According to r2SCAN+rVV10, an O atom (bonded to H and C, and to Al of the surface) of intact adsorbed hexafluoroacetylacetone (enol) on pristine aluminum (111) substrate (coverage 0.91 per nm²) has a d_O-H of 0.97 Å, a d_O-C of 1.50 Å, a d(O–Al_surf) of 2.01 Å and a height z (z = 0 at the top heavy atom of the adsorbate-free surface) of 2.2 Å.